Calculated properties

| formula | space group | case | functional | result |
|---|---|---|---|---|
| KBH4 | #137 | (100) surface, terminated by H over KBH2, from the bulk band edges | HSE06 | E_vac − E_VBM 7.72 eV |
| IrSr2N2 | #139 | (001) surface, terminated by SrN over Ir | r2SCAN | azimuthally averaged tensile surface stress 1.9 N/m |